[DD-PBE0 on HSE06 geometries] GaAs, W interstitial defect (W(i)), charge +3, spin 3/2, about Td symmetry, nucleus: As with 4 Ga at 2.51 to 2.53 Å and 1 W at 2.81 Å, 2.81 Å from the atom with the most spin, mean of 6 alike: ⁷⁵As nuclear quadrupole coupling constant = -44.6 MHz, N↑ − N↓ in the atom's Voronoi cell = 0.086 electrons